DFT results

Q: What does HSE06//r²SCAN+rVV10 give for the removal of one surface atom as H2O(g) on initially clean bixbyite Y2O3(111) after adsorption of 9.3 HCl/nm² (1.94 nm² cell) (remark: not checked against measurements; a rebuilt layer, which a real surface needn't reach; an upper bound)?
A: The energy cost of removal at the easiest site found, with any ligands abstracted from the surface is 0.61 eV.

Task: estimate the r²SCAN+rVV10 result for the removal of one surface atom as SiH2(g) on bare buckled-dimer Si(100), p(2×2) cell, following hydrogen adsorption to 13.5 × 10¹⁴ cm⁻² (1.18 nm² cell) (remark: not checked against measurements; a rebuilt layer, which a real surface needn't reach; an upper bound).
Answer: energy cost of removal at the easiest site found, with any ligands abstracted from the surface 2.87 eV

Task: estimate the rev-vdW-DF2//r²SCAN+rVV10 result for the removal of one surface atom as IrF6(g) on bare Ir(111) following fluorine adsorption, 11.8 × 10¹⁴ cm⁻² F added (0.76 nm² cell) (remark: not checked against measurements; an upper bound).
Answer: energy cost of removal at the easiest site found, with any ligands abstracted from the surface 5.57 eV

Task: estimate the r²SCAN+rVV10 result for the removal of one surface atom as Ni(g) on bare Ni(100) following sulfur adsorption, 1.0 × 10¹⁴ cm⁻² S added (0.96 nm² cell) (remark: not checked against measurements; an upper bound; its electronic state is in doubt).
Answer: energy cost of removal at the easiest site found, with any ligands abstracted from the surface 5.75 eV